Computed values

We ran r²SCAN+rVV10 with HSE06 band edges on the cubic SmRh(111)/rhombohedral YOF(0001) interface (remark: this method failed a lab check: a barrier's change between two metals on one substrate; 4f levels left out) and found that its Φ_Bn is 2.01 eV and its Φ_Bp is 4.65 eV. We ran r²SCAN+rVV10 with HSE06 band edges on the Ag(111)/lithium niobate-type LiTaO3(10−10) interface and found that its Φ_Bn is 1.64 eV. When the cubic VN(100)/cubic ZrCoBi(100) interface is calculated with r²SCAN+rVV10 with HSE06 band edges (remark: this method failed a lab check: a barrier's change between two metals on one substrate), the Φ_Bn is 0.673 eV and the Φ_Bp is 0.623 eV. We ran r²SCAN+rVV10 with HSE06 band edges on the cubic Al(100)/rhombohedral CdCN2(01-12) interface (remark: this method failed a lab check: a barrier's change between two metals on one substrate) and found that its Φ_Bn is 1.31 eV and its Φ_Bp is 2.29 eV. When EuSi2 on Ge(111) is calculated with r²SCAN with HSE06 band edges, the Φ_Bn is 0.679 eV and the Φ_Bp is -0.0262 eV. When the tetragonal Mn2Au(001)/tetragonal Bi2MgO6(100) interface is calculated with r²SCAN+rVV10 with HSE06 band edges (remark: this method failed a lab check: a barrier's change between two metals on one substrate), the Φ_Bn is -1.05 eV and the Φ_Bp is 2.12 eV. When the cubic Al(110)/tetragonal CuGaS2(101) interface is calculated with r²SCAN+rVV10 with HSE06 band edges (remark: this method failed a lab check: a barrier's change between two metals on one substrate), the Φ_Bn is 1.02 eV and the Φ_Bp is 1.16 eV. We ran r²SCAN+rVV10 with HSE06 band edges on Pnma Ni2Si(001) on P6322 CaTa4O11(11-20) (remark: this method failed a lab check: a barrier's change between two metals on one substrate) and found that its Φ_Bn is 0.877 eV and its Φ_Bp is 4.08 eV. When the cubic Al(111)/orthorhombic AgCu2PS4(010) interface is calculated with r²SCAN+rVV10 with HSE06 band edges (remark: this method failed a lab check: a barrier's change between two metals on one substrate), the Φ_Bn is 1.18 eV and the Φ_Bp is 1.31 eV. When a HfSi2/Si(001) stack, with interfacial Ga is calculated with r²SCAN with HSE06 band edges (remark: this method failed a lab check: a barrier's change on adding atoms), the Φ_Bn is 0.457 eV and the Φ_Bp is 0.662 eV. When a TiAl/Si(110) stack is calculated with r²SCAN with HSE06 band edges (remark: this method failed a lab check: a barrier's change between two nitrides or other such compounds on Si or Ge), the Φ_Bn is 0.283 eV and the Φ_Bp is 0.836 eV. When the cubic Al(111)/monoclinic SrGeO3(10-1) interface is calculated with r²SCAN+rVV10 with HSE06 band edges (remark: this method failed a lab check: a barrier's change between two metals on one substrate), the Φ_Bn is 0.516 eV and the Φ_Bp is 4.75 eV. We ran r²SCAN+rVV10 with HSE06 band edges on I4/mcm Zr2Si(211) on Cmc21 ZrGeTe4(010) (remark: this method failed a lab check: a barrier's change between two metals on one substrate) and found that its Φ_Bn is 0.139 eV and its Φ_Bp is 0.499 eV. We ran r²SCAN+rVV10 with HSE06 band edges on monolayer HfSe2 on WSi2(110) (remark: this method failed a lab check: a barrier's change between two contacts, against spectra) and found that its Φ_Bn is 0.235 eV and its Φ_Bp is 0.901 eV. When the cubic YP(100)/orthorhombic In4Se3(010) interface is calculated with r²SCAN+rVV10 with HSE06 band edges (remark: this method failed a lab check: a barrier's change between two metals on one substrate), the Φ_Bn is 0.277 eV and the Φ_Bp is 0.346 eV. We ran r²SCAN+rVV10 with HSE06 band edges on Fm-3m Ag(100) on P42/nmc Zn3P2(001) (remark: this method failed a lab check: a barrier's change between two metals on one substrate) and found that its Φ_Bn is 0.555 eV and its Φ_Bp is 0.616 eV. We ran r²SCAN with hybrid band edges on 4H-SiC with a Hf0.5Ta0.5O1.93N0.21 overlayer (remark: a learned potential made the glass; this method failed a lab check: barrier for electrons) and found that its conduction band offset (Hf0.5Ta0.5O1.93N0.21 relative to 4H-SiC) is 0.404 eV. When Pm-3m NbIr3(100) on Fm-3m CaF2(111), fit 3 is calculated with r²SCAN+rVV10 with HSE06 band edges (remark: this method failed a lab check: a barrier's change between two metals on one substrate), the Φ_Bn is 3.20 eV and the Φ_Bp is 6.29 eV. When the cubic ThTe(111)/cubic K2S(111) interface is calculated with r²SCAN+rVV10 with HSE06 band edges (remark: this method failed a lab check: a barrier's change between two metals on one substrate), the Φ_Bn is -0.145 eV and the Φ_Bp is 3.50 eV. When Bi on AlSb(110) is calculated with r²SCAN with HSE06 band edges (remark: this method failed a lab check: a barrier's change between two contacts on one III–V crystal; this method failed a lab check: a barrier's change between two nitrides or other such compounds on Si or Ge), the Φ_Bn is 1.04 eV and the Φ_Bp is 0.535 eV. We ran r²SCAN+rVV10 with HSE06 band edges on the cubic Ag(110)/triclinic Ca2V2O7(001) interface (remark: this method failed a lab check: a barrier's change between two metals on one substrate) and found that its Φ_Bn is 0.681 eV and its Φ_Bp is 3.83 eV. We ran r²SCAN+rVV10 with HSE06 band edges on the cubic ScPd3(111)/rhombohedral ZnPtF6(01-12) interface (remark: this method failed a lab check: a barrier's change between two metals on one substrate) and found that its Φ_Bn is 0.608 eV and its Φ_Bp is 3.66 eV. We ran r²SCAN+rVV10 with HSE06 band edges on the cubic Ag(100)/orthorhombic BeAl2O4(010) interface (remark: this method failed a lab check: a barrier's change between two metals on one substrate) and found that its Φ_Bn is 3.80 eV and its Φ_Bp is 4.60 eV. When the Ag(111)/paratellurite-type TeO2(101) interface is calculated with r²SCAN+rVV10 with HSE06 band edges, the Φ_Bn is 1.38 eV.